DFT results

Q: What does r²SCAN give for L12 CoPt3?
A: The near-Fermi-level density of states (DOS, window half-width ≈ 0.4 eV) is 0.792 states/eV per atom, the DOS spin polarization near EF is -18.56 % and the maximum local spin moment is 2.289 μB.
In experiments on it, the ordered moment is 1.64 μB (Cu3Au type, for Co, atomically ordered).

Q: What does r²SCAN+SOC give for Zr at the Ta position (ZrTa) in TiTaSn4 in I4/mcm, No. 140 (substituted fraction x = 1/4)?
A: The near-Fermi-level density of states (DOS, window half-width ≈ 0.4 eV) is 0.627 states/eV per atom.